First-principles data

LaTe3, neutral La vacancy in a sheet, 32-atom cell, Te-rich | MACE-MPA-0 (machine-learned potential) | energy of formation 1.4 eV
tetragonal YSc4N5(1 1 0) surface (I4/m, tetragonal), 5.1 Å slab | PBEsol | average nearest-neighbour interatomic distance 2.054 angstrom | slab thickness between the outermost nuclei 3.962 angstrom | minimum atomic pair distance r_min 1.974 angstrom
AlB2-type TiB2 (P6/mmm) | r2SCAN | DOS near E_F (about ±0.4 eV) 0.121 states/eV per atom
TaGe2, (0001) film, about 9 Å thick, with As for the outermost Ge | rSCAN | calculated energy gap 0.0 eV